* La₃Ni₄InGa (Cm): SOGGA (remark: doubtful: the average over energy may be far from the value at the Fermi level itself, and can even change the other way) density of states N(E) averaged over approximately EF ± 0.4 eV 0.788 states/eV per atom
* HfNbMnCo (F-43m): r2SCAN density of states N(E) averaged over approximately EF ± 0.4 eV 0.510 states/eV per atom, DOS spin polarization near EF 50.00 %, highest spin magnetic moment among all atomic sites 1.358 μB
* Sr₂MnPt₃Si₄ (C222): vdW-DF2 density of states N(E) averaged over approximately EF ± 0.4 eV 0.567 states/eV per atom, DOS spin polarization near EF -7.88 %, highest spin magnetic moment among all atomic sites 2.698 μB
* Hf₆Al₂N (Fm-3m): r²SCAN-L density of states N(E) averaged over approximately EF ± 0.4 eV 0.778 states/eV per atom
* UPdSb2 (P4/nmm): mTASK density of states N(E) averaged over approximately EF ± 0.4 eV 0.726 states/eV per atom, highest spin magnetic moment among all atomic sites 2.338 μB
* CaCu₂O₃ (Pmmn), Zr substituting for Ca, 1 in 8: r²SCAN+rVV10+SOC density of states N(E) averaged over approximately EF ± 0.4 eV 0.302 states/eV per atom
* Sc5GeTe5 (P-1), Se substituting for Te (site 3 of 3), 1 in 15: r2SCAN density of states N(E) averaged over approximately EF ± 0.4 eV 0.302 states/eV per atom
* MgInBi (Pnma), neutral Bi antisite on the In site, 24-atom cell: r²SCAN+SOC density of states N(E) averaged over approximately EF ± 0.4 eV 0.307 states/eV per atom
* Sc₃Ni₈In (R3m): HISS density of states N(E) averaged over approximately EF ± 0.4 eV 0.499 states/eV per atom
* Pt₂CuGa (P4/mmm): HSE06 density of states N(E) averaged over approximately EF ± 0.4 eV 0.184 states/eV per atom
* γ-trititanium pentoxide: r²SCAN+SOC (remark: doubtful: a missing or small moment may come from starting with too little spin, or none) density of states N(E) averaged over approximately EF ± 0.4 eV 0.673 states/eV per atom
* Au₅Cu₇ (C2/m): r²SCAN+rVV10 density of states N(E) averaged over approximately EF ± 0.4 eV 0.274 states/eV per atom
* Cr3Si-type trimolybdenum silicide, In substituting for Si, 1 in 8: LDA density of states N(E) averaged over approximately EF ± 0.4 eV 0.500 states/eV per atom
* TaW3S2Se6 (P3m1): r2SCAN density of states N(E) averaged over approximately EF ± 0.4 eV 0.191 states/eV per atom
* CaCo₂SiGe (I4mm): r²SCAN+SOC density of states N(E) averaged over approximately EF ± 0.4 eV 0.442 states/eV per atom
* Cr₂Ru (Fd-3m), neutral He interstitial defect, 24-atom cell: r²SCAN-L density of states N(E) averaged over approximately EF ± 0.4 eV 0.815 states/eV per atom
* HfNbNiGe₂ (C2/m): AM05 density of states N(E) averaged over approximately EF ± 0.4 eV 0.508 states/eV per atom
* Mg₂Ir₅ZnB₂ (P4/mbm), Cu substituting for Ir (14-fold site), 1 in 20: PBEsol density of states N(E) averaged over approximately EF ± 0.4 eV 0.348 states/eV per atom
* Pt₆PdNi₈ (C2/m), neutral Ni vacancy defect (site 1 of 3), 30-atom cell: HISS (remark: doubtful: the cells may be in different spin or electronic states, so their differences needn't come from the stated change) density of states N(E) averaged over approximately EF ± 0.4 eV 0.329 states/eV per atom, DOS spin polarization near EF -26.02 %, total magnetization of the cell 20.89 μB, highest spin magnetic moment among all atomic sites 1.441 μB
* D019 yttrium trialuminide (P6₃/mmc), Si substituting for Al, 1 in 18: rev-vdW-DF2 density of states N(E) averaged over approximately EF ± 0.4 eV 0.282 states/eV per atom
* Cr3Si-type Mo₃Sn: LDA (VWN) density of states N(E) averaged over approximately EF ± 0.4 eV 0.592 states/eV per atom
* SnSi₃CGe₃ (Pmm2): HSE06 density of states N(E) averaged over approximately EF ± 0.4 eV 0.092 states/eV per atom
* Hf₃Zr₂TaN₆ (P3m1): HSE03 density of states N(E) averaged over approximately EF ± 0.4 eV 0.240 states/eV per atom
* Hf₅Te₄ (I4/m): optPBE-vdW density of states N(E) averaged over approximately EF ± 0.4 eV 0.592 states/eV per atom